r2SCAN+rVV10 predicts that PtNiCu2 (I4/mmm) (remark: doubtful) has a mean Fermi velocity of 3.246 10⁵ m/s.